DFT results

With r²SCAN, we obtain for the (102) PdBaNa surface [Pnma] a γ_surf of 0.43 J/m^2. With r²SCAN, we obtain for the (112) Ga3NiSr surface [I4mm] (no spin) a γ_surf of 0.93 J/m^2. Calculations on the (301) V-phase AlSc2Si2 surface with r²SCAN yield a γ_surf of 1.45 J/m^2. With GGA-PBEsol, we obtain for the (001) Re4Zn3Si5O6N10 surface [Pm] (remark: may be polar) a γ_surf of 1.82 J/m^2.